{"compound": "HfNbN2", "space_group": "R-3m", "method": "DFT-PBEsol", "ΔH_f [eV atom⁻¹]": -1.55}
{"compound": "Hf3TiTe2", "space_group": "P4mm", "method": "r²SCAN+D4", "ΔH_f [eV atom⁻¹]": -0.57}
{"compound": "WReSi4", "space_group": "P4/mmm, no. 123", "method": "DFT-r2SCAN", "ΔH_f [eV atom⁻¹]": -0.25}
{"compound": "KHf2Ta3N6", "space_group": "P-6m2, no. 187", "method": "DFT-r2SCAN", "ΔH_f [eV atom⁻¹]": -1.33}
{"compound": "PtSn12Ge11O48", "space_group": "Cmmm, no. 65", "method": "B3LYP", "ΔH_f [eV atom⁻¹]": -1.56}
{"compound": "LuYAl2O6", "space_group": "Pmc21, no. 26", "method": "DFT-r2SCAN", "ΔH_f [eV atom⁻¹]": -3.63}
{"compound": "CsThIr4Si4", "space_group": "P4/mmm, no. 123", "method": "DFT-r2SCAN", "ΔH_f [eV atom⁻¹]": -0.78}
{"compound": "Na2PdC2", "space_group": "P-3m1, no. 164", "method": "r²SCAN+rVV10", "ΔH_f [eV atom⁻¹]": 0.00}